{"formula": "Pd13Cu3", "sg": "Amm2", "xc": "HISS", "density of states within about 0.4 eV of the Fermi level [states/eV per atom]": 0.708}
{"formula": "LaIr2GeP", "sg": "P4/nmm", "case": "neutral P vacancy, 30-atom cell", "xc": "DFT-HSE06", "density of states within about 0.4 eV of the Fermi level [states/eV per atom]": 0.380}